DFT results

We ran r²SCAN+rVV10 on a Ge atom occupying a B lattice site in orthorhombic Ba4B2N4O in Cmce (1 out of 8) and found that its cell spin magnetic moment is 1 μB and its maximum atom-resolved spin moment is 0.240 μB.

We ran r2SCAN meta-GGA on hexagonal HfPdNiAl(11-20) surface in P-6m2 (slab thickness = 6.2 Å) and found that its density of states N(E) averaged over approximately E_F ± 0.2 eV is 0.778 states/eV per atom.

We ran DFT-LDA on a Se atom occupying a S lattice site (site 2 of 2) in orthorhombic potassium bisulfide in Pmc21 (1 out of 8) (remark: doubtful: it includes the strain energy of another functional's geometry) and found that its energy of substitution is 0.5 eV.

We ran HSE06 hybrid DFT on a Fe atom occupying a Ni lattice site in monoclinic RhNiCu2Al4 in C2 (1 out of 4) and found that its energy of substitution is 1.1 eV.

When triclinic Cs3Te2Se2 in P-1 is calculated with OFR2, the density of states N(E) averaged over approximately E_F ± 0.2 eV is 0.206 states/eV per atom.

When a P atom occupying a Se lattice site in trigonal TaMo3S7Se in P3m1 (1 out of 4) is calculated with r²SCAN+D3(BJ), the energy of substitution is 1.4 eV.

When the (110) surface of Li2CdSb in Fm-3m (9.5 Å film) is calculated with MS-PBEl, the workfunction is 3.5 eV.

When a sheet of NiTa2F12 in P-1 (1 layer) is calculated with r2SCAN meta-GGA (remark: doubtful: it includes the strain energy of another functional's geometry), the formation energy from the elements is -3.2 eV atom⁻¹.

When a neutral vacant Cd site in orthorhombic Ba2CdTe3 in Pnma (48-atom supercell, referenced to the pure elements) is calculated with DFT (PBEsol) (remark: doubtful), the ΔE_f is 2.4 eV.

When a Bi atom occupying a Te lattice site in tetragonal AgCu2SbTe4 in I-42m (1 out of 20) is calculated with r2SCAN meta-GGA, the energy of substitution is 0.9 eV.

When Ru substituting for Mg (site 1 of 2) in Mg2SiO4 in P-3m1 (1 in 8) is calculated with LAK (remark: doubtful: it includes the strain energy of another functional's geometry), the energy of substitution is 5.2 eV.

We ran r2SCAN meta-GGA on monoclinic Be4SbAsN6 in Cm and found that its mean interatomic distance between antimony and its 4 nearest neighbouring atoms is 1.988 Å and its mean interatomic distance between arsenic and its 4 nearest neighbouring atoms is 1.816 Å.

We ran r2SCAN meta-GGA on monoclinic Cd4ZnS3Se2 in Cm and found that its V/N is 25 Å³ per atom.

We ran DFT (PBEsol) on a neutral Cu interstitial in monoclinic Li2ScMnS4 in P2/m (32 atoms per supercell) and found that its density of states N(E) averaged over approximately E_F ± 0.4 eV is 0.248 states/eV per atom, its spin polarization near E_F is 62.26 %, its cell spin magnetic moment is 16.98 μB and its maximum atom-resolved spin moment is 3.837 μB.

We ran DFT-LDA on tetragonal Au2InBSe4 in I-4 and found that its density of states N(E) averaged over approximately E_F ± 0.4 eV is 0.174 states/eV per atom.

We ran r2SCAN meta-GGA on tetragonal BaAu2AgGa(100) surface in I-4m2 (slab thickness = 4.4 Å) and found that its density of states N(E) averaged over approximately E_F ± 0.2 eV is 0.397 states/eV per atom.